1. the reaction RuO(dmpd)* → Ru(dmpd)* + O* on Ru(10-15), dmpd: 2,4-dimethylpentadienyl: rev-vdW-DF2 (remark: the barrier may be too low, as DFT didn't follow the whole path) ruthenium-oxygen distance in the activated complex (bond being broken) 2.40 Å, absolute value of the transition-state imaginary frequency, frozen slab 145 cm-1, net Bader charge of the adsorbate at the transition state -1.03 e, ZPE(TS) − ZPE(reactant state) -0.03 eV